Compound  Space group  Case  Functional  Density of states N(E) averaged over approximately EF ± 0.4 eV [states/eV per atom]
Mo2IrNiSi2 (molybdenum iridium nickel silicide)  F-43m  at 4 GPa  PBEsol  0.928
BaRhSi  P213  -3% biaxial strain in the (110) plane  rMS-RPBEl  0.653